Calculated properties

r²SCAN+SOC gives tetragonal Ca2Ba2Sb2O (space group I4/mmm) a r2SCAN band gap with spin-orbit coupling of 0.52 eV. r²SCAN+U shifted to the HSE06 gap predicts that Ba2YMoO6 (space group C2/m) has a refractive index n (λ → ∞) of 2.19, an electronic dielectric constant of 4.79, a refractive index at 589 nm of 2.27, an optical birefringence (λ → ∞) of 0.059, a Δn(589 nm) of 0.047 and a direct-transition absorption onset at α = 1 × 10⁴ cm⁻¹ of 3.08 eV. r2SCAN meta-GGA predicts that Sr5Pb3 (space group I4/mcm) has an incompressibility of 26 GPa. r2SCAN meta-GGA predicts that rhombohedral YO3H3 (space group R-3) has a conduction-band effective mass parallel to the ab plane of 0.54 m_e and an electron effective mass along the c axis of 0.53 m_e. r2SCAN meta-GGA gives tetragonal PdRhMg2 (space group P4/mmm) an unscreened Drude plasma energy of 5.67 eV, a smallest principal Drude plasma energy ħω_p of 5.42 eV, an energy of the lowest-lying plasmon of 14.92 eV, a plasmonic FOM (−Re ε/Im ε) at 633 nm of 0.60, a percentage of solar radiation absorbed by an opaque slab of 36 % and a visible transmittance T_vis at a film thickness of 10 nm of 31 %. r2SCAN meta-GGA gives monoclinic Ni4TiGe (space group C2/m) an unscreened Drude plasma energy of 3.75 eV, a smallest principal Drude plasma energy ħω_p of 3.27 eV, an energy of the lowest-lying plasmon of 16.50 eV, a percentage of solar radiation absorbed by an opaque slab of 43 %, a visible transmittance T_vis at a film thickness of 10 nm of 20 % and a spectral extent of optical hyperbolicity of 0.00 eV. r²SCAN+rVV10 predicts that monoclinic AuBO3 (space group P21/c) has a 44 component of the elastic stiffness tensor in Voigt notation of 115 GPa, a 55 component of the elastic stiffness tensor in Voigt notation of 36.3 GPa, a 66 component of the elastic stiffness tensor in Voigt notation of 29.5 GPa, a 15 component of the elastic stiffness tensor in Voigt notation of -12.1 GPa, a 25 component of the elastic stiffness tensor in Voigt notation of -44.8 GPa and a 35 component of the elastic stiffness tensor in Voigt notation of -59.6 GPa. r²SCAN+rVV10 predicts that orthorhombic GaMnSe3 (space group Cmc21) has an incompressibility of 37 GPa.